Computed values

LAK on r2SCAN geometries gives a Ga atom (bonded to 5 O at 1.85 to 2.10 Å) in amorphous multicomponent oxide with In, Ga and Zn cations in a mole ratio of 1:2:1 (undefected host, quenched structure no. 2) (remark: such values missed their lab check; a learned potential made the glass) a quadrupole coupling C_Q of ⁷¹Ga of -21.6 MHz.
LAK on r2SCAN geometries gives a Ga atom (with a share of the trapped electrons; neighbours O at 1.89, 1.89 and 1.99 Å; nearest metal Zn at 2.50 Å; 1.43 Å from the defect) at an O vacancy holding one H (charge -1; as H on metal; the missing O was bonded to 2 Ga and 1 Zn; nearest metals Zn at 1.4 Å, Ga at 1.4 Å, Ga at 2.0 Å, Zn at 3.4 Å and Zn at 3.7 Å) in amorphous InGaZnO$_{4}$ cooled from the melt at 3 K/ps (remark: such values missed their lab check; a learned potential made the glass; it may ionize in a larger cell; metals trap two of the electrons, and in HSE06 such forms are almost never as stable as charge +1) a quadrupole coupling C_Q of ⁷¹Ga of -25.1 MHz and a field-gradient asymmetry η of 0.70.
r²SCAN predicts that a Ga atom (bonded to 5 O; to 4 O without the defect; 3.24 Å from the defect) at an O vacancy holding one H (charge +1; as H on metal; the missing O was bonded to 1 In and 2 Ga; nearest metals Ga at 1.8 Å, In at 2.1 Å, Ga at 2.8 Å, Ga at 3.2 Å and Ga at 3.2 Å) in amorphous multicomponent oxide with In, Ga and Zn cations in a mole ratio of 1:3:2 (remark: such values missed their lab check; a learned potential made the glass) has a quadrupole coupling C_Q of ⁷¹Ga of -11.1 MHz and a field-gradient asymmetry η of 0.51.
LAK on r2SCAN geometries gives a Ga atom (bonded to 4 O at 1.81 to 1.86 Å) (the lower in coupling of 2 such) in amorphous In-Ga mixed oxide with a molar In-to-Ga ratio of 1:1 (undefected host, quenched structure no. 2) (remark: such values missed their lab check; a learned potential made the glass) a quadrupole coupling C_Q of ⁷¹Ga of -13.3 MHz.
r²SCAN predicts that a Ga atom (bonded to 5 O at 1.92 to 1.99 Å) in amorphous Ga2O3 (defect-free, quenched sample 3) (remark: such values missed their lab check; a learned potential made the glass) has a quadrupole coupling C_Q of ⁷¹Ga of 20.9 MHz and a field-gradient asymmetry η of 0.32.
r²SCAN predicts that a Ga atom (bonded to 5 O; 3.31 Å from the defect) at interstitial H (charge -1; as H on metal; nearest metals In at 1.9 Å, In at 1.9 Å, Zn at 2.7 Å, In at 3.2 Å and In at 3.3 Å) in amorphous In-Ga-Zn oxide (In:Ga:Zn = 3:2:1) (remark: such values missed their lab check; a learned potential made the glass; usually not the lowest form at this charge) has a quadrupole coupling C_Q of ⁷¹Ga of 9.1 MHz and a field-gradient asymmetry η of 0.66.
LAK on r2SCAN geometries gives a Ga atom (bonded to 4 O; 3.33 Å from the defect) at an O vacancy holding one H (charge -1; as H on metal; the missing O was bonded to 2 Ga and 1 Zn; nearest metals Ga at 1.3 Å, Ga at 2.0 Å, Zn at 2.1 Å, Ga at 3.1 Å and Ga at 3.3 Å) in amorphous Ga-Zn oxide (Ga:Zn = 2:1) (remark: such values missed their lab check; a learned potential made the glass; metals trap two of the electrons, and in HSE06 such forms are almost never as stable as charge +1) a quadrupole coupling C_Q of ⁷¹Ga of -17.5 MHz.
r²SCAN predicts that a Ga atom (bonded to 4 O; 3.33 Å from the defect) at an O vacancy holding two H (charge +2; as one H on metal and a hydroxyl; the missing O was bonded to 1 In and 2 Ga; nearest metals Ga at 1.6 Å, Ga at 2.0 Å, In at 2.6 Å, Ga at 3.2 Å and Ga at 3.3 Å) in amorphous multicomponent oxide with In, Ga and Zn cations in a mole ratio of 1:4:1 (remark: such values missed their lab check; a learned potential made the glass) has a quadrupole coupling C_Q of ⁷¹Ga of 16.4 MHz and a field-gradient asymmetry η of 0.52.
HSE06 on r2SCAN geometries gives a Ga atom (bonded to 4 O; 2.62 Å from the defect) at interstitial H (charge +1; as a hydroxyl; nearest metals Ga at 2.4 Å, Zn at 2.4 Å, Ga at 2.6 Å, In at 2.9 Å and Ga at 3.1 Å) in amorphous multicomponent oxide with In, Ga and Zn cations in a mole ratio of 1:3:6 (remark: such values missed their lab check; a learned potential made the glass) a quadrupole coupling C_Q of ⁷¹Ga of -17.0 MHz.
HSE06 on r2SCAN geometries predicts that a Ga atom (bonded to 5 O; 3.56 Å from the defect) at an O vacancy holding one H (charge +1; as H on metal; the missing O was bonded to 1 In and 2 Ga; nearest metals Ga at 1.8 Å, In at 2.2 Å, Ga at 2.9 Å, Ga at 3.4 Å and Ga at 3.6 Å) in amorphous multicomponent oxide with In, Ga and Zn cations in a mole ratio of 2:3:1 (remark: such values missed their lab check; a learned potential made the glass; includes a lasting rearrangement of the glass) has a quadrupole coupling C_Q of ⁷¹Ga of 11.0 MHz.
r²SCAN gives a Ga atom (bonded to 4 O; 3.71 Å from the defect) at an O vacancy (charge 0; the missing O was bonded to 3 In and 1 Zn; nearest metals Zn at 1.8 Å, In at 1.9 Å, In at 2.1 Å, In at 2.2 Å and In at 3.6 Å) in amorphous multicomponent oxide with In, Ga and Zn cations in a mole ratio of 2:1:1 (remark: such values missed their lab check; a learned potential made the glass; includes a lasting rearrangement of the glass) a quadrupole coupling C_Q of ⁷¹Ga of -10.9 MHz and a field-gradient asymmetry η of 0.89.
r²SCAN gives a Ga atom (bonded to 4 O at 1.82 to 1.94 Å) in amorphous multicomponent oxide with In, Ga and Zn cations in a mole ratio of 2:2:1 (undefected host, quenched structure no. 1) (remark: such values missed their lab check; a learned potential made the glass) a quadrupole coupling C_Q of ⁷¹Ga of 20.3 MHz and a field-gradient asymmetry η of 0.18.
r²SCAN predicts that a Ga atom (bonded to 4 O; 3.67 Å from the defect) at an O vacancy (charge 0; the missing O was bonded to 1 In, 1 Ga and 1 Zn; nearest metals Zn at 1.7 Å, In at 1.8 Å, Ga at 2.4 Å, Zn at 2.9 Å and In at 3.2 Å) in amorphous multicomponent oxide with In, Ga and Zn cations in a mole ratio of 2:1:2 (remark: such values missed their lab check; a learned potential made the glass) has a quadrupole coupling C_Q of ⁷¹Ga of 18.1 MHz and a field-gradient asymmetry η of 0.65.
LAK on r2SCAN geometries predicts that a Ga atom (bonded to 4 O; 3.99 Å from the defect) at interstitial H (charge -1; as a hydroxyl; nearest metals Ga at 2.6 Å, Ga at 2.6 Å, In at 2.8 Å, Ga at 3.1 Å and Ga at 3.1 Å) in amorphous In-Ga mixed oxide with a molar In-to-Ga ratio of 1:5 (remark: such values missed their lab check; a learned potential made the glass; metals trap two of the electrons, and in HSE06 such forms are almost never as stable as charge +1) has a quadrupole coupling C_Q of ⁷¹Ga of 16.3 MHz.
r²SCAN gives a Ga atom (bonded to 4 O; 3.69 Å from the defect) at an O vacancy (charge +2; the missing O was bonded to 1 In, 1 Ga and 2 Zn; nearest metals Zn at 2.4 Å, In at 2.4 Å, Zn at 2.6 Å, Ga at 2.8 Å and Ga at 3.6 Å) in amorphous multicomponent oxide with In, Ga and Zn cations in a mole ratio of 1:1:2 (remark: such values missed their lab check; a learned potential made the glass; includes a lasting rearrangement of the glass) a quadrupole coupling C_Q of ⁷¹Ga of -21.2 MHz and a field-gradient asymmetry η of 0.77.
r²SCAN gives a Ga atom (with a share of the trapped electrons; neighbours O at 1.82, 1.94 and 1.96 Å; nearest metal Zn at 2.42 Å; 1.76 Å from the defect) at an O vacancy (charge 0; the missing O was bonded to 1 In, 1 Ga and 2 Zn; nearest metals Ga at 1.8 Å, Zn at 1.9 Å, Zn at 2.4 Å, In at 2.5 Å and In at 3.4 Å) in amorphous In-Ga-Zn oxide (In:Ga:Zn = 3:1:2) (remark: such values missed their lab check; a learned potential made the glass) a quadrupole coupling C_Q of ⁷¹Ga of 19.9 MHz and a field-gradient asymmetry η of 0.60.
LAK on r2SCAN geometries predicts that a Ga atom (bonded to 5 O; 3.89 Å from the defect) at an O vacancy holding one H (charge -1; as H on metal; the missing O was bonded to 2 Ga and 2 Zn; nearest metals Ga at 1.4 Å, Ga at 1.7 Å, Ga at 2.1 Å, Ga at 3.0 Å and Ga at 3.6 Å) in amorphous Ga-Zn oxide (Ga:Zn = 5:1) (remark: such values missed their lab check; a learned potential made the glass; metals trap two of the electrons, and in HSE06 such forms are almost never as stable as charge +1) has a quadrupole coupling C_Q of ⁷¹Ga of 13.6 MHz.
r²SCAN predicts that a Ga atom (bonded to 5 O; to 4 O without the defect; 3.67 Å from the defect) at an O vacancy holding one H (charge +1; as H on metal; the missing O was bonded to 1 In and 3 Ga; nearest metals Ga at 2.1 Å, Ga at 2.1 Å, In at 2.2 Å, Ga at 2.4 Å and Ga at 3.2 Å) in amorphous In-Ga oxide (In:Ga = 1:2) (remark: such values missed their lab check; a learned potential made the glass; the sign means little, as η is near 1) has a quadrupole coupling C_Q of ⁷¹Ga of 15.0 MHz and a field-gradient asymmetry η of 0.98.
r²SCAN gives a Ga atom (bonded to 5 O; 3.55 Å from the defect) at interstitial H (charge +1; as a hydroxyl; nearest metals In at 2.4 Å, In at 2.5 Å, In at 2.6 Å, Ga at 3.1 Å and In at 3.1 Å) in amorphous In-Ga-Zn oxide (In:Ga:Zn = 3:1:1) (remark: such values missed their lab check; a learned potential made the glass) a quadrupole coupling C_Q of ⁷¹Ga of 14.7 MHz and a field-gradient asymmetry η of 0.49.